Simulation summary

PET-OMat-S (machine-learned potential) gives Sc4AsSe3 (I4/mmm) a bulk modulus B of 80 GPa.

PET-MAD-S 1.6 (machine-learned potential) gives ordered LiMg0.5Cd0.5As (P-4m2) a bulk modulus B of 51 GPa.

PBEsol predicts that BaPtBi3 (Pmn21) has a bulk modulus B of 57 GPa.

SevenNet-0 (machine-learned potential) gives Sn2Hf6Ge (P-62m) a bulk modulus B of 113 GPa.

PET-OMat-S (machine-learned potential) predicts that AgAuPdCa (I-4m2) has a bulk modulus B of 81 GPa.

MACE-MPA-0 (machine-learned potential) predicts that Sn2NiPd (P-3m1) has a bulk modulus B of 93 GPa.

Stillinger-Weber (force field) predicts that HgZnSTe (Cm) has a bulk modulus B of 63 GPa.

PBEsol gives IrMnLiO6 (P312) (remark: doubtful) a bulk modulus B of 68 GPa.